Calculated properties

Within DFT-r2SCAN, tetragonal La$_5$Zn$_2$Sn intermetallic (I4/mcm, tetragonal) is found to have a DOS(E$_F$) (with SOC) of 0.34 per eV per atom.

Within DFT-r2SCAN, orthorhombic Sc$_{11}$Pt$_4$Au$_9$ intermetallic (Cmmm, orthorhombic) is found to have a DOS(E$_F$) (with SOC) of 0.61 per eV per atom.

Within r2SCAN+rVV10, cubic Cs$_3$Sn$_4$Br$_{12}$ (cesium tin bromide) (Im$\bar{3}$m, cubic) is found to have a DOS(E$_F$) (with SOC) of 0.13 per eV per atom.

Within DFT-r2SCAN, orthorhombic LaPtZn$_2$Si (lanthanum platinum zinc silicide) (Imm2, orthorhombic) is found to have a DOS(E$_F$) (with SOC) of 0.48 per eV per atom and an E$_{coh}$ (SOC) of 4.05 eV atom⁻¹.